- Ge17Se3 in Pmma: HSE06 computed Eg^dir 0.26 eV, calculated density 4.78 g/cm^3, energy above the convex hull of competing phases 23 meV/atom
- GeSi3 in P-4m2: r2SCAN ion-clamped dielectric constant (r²SCAN) 12.29
- BeTaBO5 in P2_1/c: harmonic phonons in HSE06 (as a correction to r²SCAN's) lowest zone-center optical phonon frequency (HSE06, imaginary shown as negative) 95 cm-1, highest zone-centre mode wavenumber from HSE06 neglecting LO/TO splitting 1155 cm-1, phonon ω_min over cell-doubling q (HSE06, < 0 if imaginary) 60 cm-1, frequency of the most unstable phonon mode in HSE06 (negative, or 0 if all modes are stable) 0 cm-1, upper limit of the HSE06 phonon spectrum 1229 cm-1, average phonon frequency (HSE06) 574 cm-1
- Ti2Co2SnTe in P-4m2, (112) surface, no spin: r²SCAN+rVV10 valence band maximum below the vacuum level 4.3 eV
- Al2Ge2O7 in C2/c: HSE06 lattice thermal conductivity along the most conductive direction at room temperature from the Boltzmann transport equation with HSE06 13.49 W m⁻¹ K⁻¹
- Re6IrB3 in P63mc: r2SCAN G 141 GPa, Young's modulus 377 GPa
- enargite-type Cu3PS4, gap: HSE06, wavelength: 193, period: 100, width: 30, height: 150: an index that was given by hand (remark: with an index that was given by hand) extinction ratio of the wire grid at 193 nm 49.6 dB, WGP transmittance at 193 nm 27 %, film n at 193 nm 2.25, thin-film extinction coefficient (k) at λ = 193 nm 1.18
- Ta4As3 in C2/m: r²SCAN+rVV10 G 63 GPa, Young's modulus 159 GPa
- MoO(OH) in R3m: r²SCAN+U G 35 GPa, Young's modulus 96 GPa
- BaSr4Ti8Sn3O24 in Pmm2: SCAN magnetic moment per atom 0.0 μB/atom
- Ta2V4O9 in P-3c1: r2SCAN calculated density 7.23 g/cm^3, energy above the convex hull of competing phases 33 meV/atom, cohesion energy 6.66 eV per atom
- LaHg2 in P6/mmm: r2SCAN calculated density 11.26 g/cm^3, energy above the convex hull of competing phases -23 meV/atom, cohesion energy 2.20 eV per atom, density of states at the Fermi level 0.70 per eV per atom
- Ir4Ge5Te3 in P1, (11-1) surface plane: r²SCAN+rVV10 surface energy σ 1.2 J/m²
- NaCa2C6S2 in P3m1: r2SCAN r2SCAN electron-phonon resistivity at room temperature in the lowest-resistivity direction, including any SOC correction 6.79 μΩ-cm
- ZrTa4N6 in P6_322: r²SCAN, with independent particles thin-film extinction coefficient (k) at λ = 248 nm 1.55, film n at 248 nm 2.77
- LaFe6Ni2TlSb24 in R-3, (3-1-24) surface plane, non-spin-polarized: r2SCAN surface energy σ 1.0 J/m²
- LiW2O4IBr4 in P-1: r²SCAN+rVV10 calculated density 5.37 g/cm^3, cohesion energy 4.62 eV per atom
- Pd6TeO8 in Fm-3m, (111) surface plane: r²SCAN+rVV10 surface energy σ 1.1 J/m²
- OsGaAl in I4mm, temperature: 300: Boltzmann equation in PET-MAD, on a structure that the potential relaxed and DFT didn't MLIP-BTE ⟨κ_lat⟩ at room temperature 17.67 W m⁻¹ K⁻¹, κL along the highest-κL direction (BTE, MLIP, 300 K) 18.08 W m⁻¹ K⁻¹, smallest eigenvalue of κ_lat (ML potential, phonon BTE, T = 300 K) 16.85 W m⁻¹ K⁻¹, lattice thermal conductivity anisotropy ratio κ_max/κ_min at room temperature (BTE, machine-learned potential) 1.07, mean phonon thermal conductivity κph at room temperature for isotopically pure material (Boltzmann transport, machine-learned force field) 18.13 W m⁻¹ K⁻¹, mean frequency-normalised phonon linewidth at room temperature from MLIP-based Boltzmann transport 0.70 %
- Be7SiN6 in Pmm2: r2SCAN ion-clamped dielectric constant (r²SCAN) 4.36
- MoGeSi in P3_212: r2SCAN calculated density 7.70 g/cm^3, energy above the convex hull of competing phases 101 meV/atom, cohesion energy 4.94 eV per atom
- Cu3TaSe4 in P-43m, temperature: 300: Boltzmann equation in PET-MAD, on a structure that the potential relaxed and DFT didn't MLIP-BTE ⟨κ_lat⟩ at room temperature 5.97 W m⁻¹ K⁻¹, κL along the highest-κL direction (BTE, MLIP, 300 K) 5.97 W m⁻¹ K⁻¹, smallest eigenvalue of κ_lat (ML potential, phonon BTE, T = 300 K) 5.97 W m⁻¹ K⁻¹, lattice thermal conductivity anisotropy ratio κ_max/κ_min at room temperature (BTE, machine-learned potential) 1.00, mean phonon thermal conductivity κph at room temperature for isotopically pure material (Boltzmann transport, machine-learned force field) 6.02 W m⁻¹ K⁻¹, mean frequency-normalised phonon linewidth at room temperature from MLIP-based Boltzmann transport 2.57 %
- LiPdAg6 in Fm-3m: r2SCAN heat of formation -0.1 eV per atom
- Mg3Ta5Au4 in P4/mmm, spin-orbit: if heavy: the bands' velocities (r²SCAN, with PBEsol's spin-orbit correction) plasma frequency ωp (r²SCAN, with any spin-orbit correction) 4.52 eV